| formula | space group | theory | energy to lift an f electron into the empty bands, in the Hubbard-I limit [eV] |
|---|---|---|---|
| β-O₃Pu₂ | - | PBEsol | 2.7 |
| MgSi₂Sm₂ | P4/mbm, No. 127 | PBEsol | 5.3 |
| GePtU | Imm2, No. 44 | PBEsol | 3.0 |
| Eu₂PdTl | P4/mmm, No. 123 | PBEsol | 0.6 |